RPBE predicts that Sn at the (10-11)[1-210] symmetric tilt boundary in hexagonal close-packed Ru (1.52 solutes per nm² of boundary) (remark: the same calculation in r2SCAN missed its lab check) has a segregation energy from its most stable site in bulk Ru (negative if bound) (most stable site) of -0.23 eV.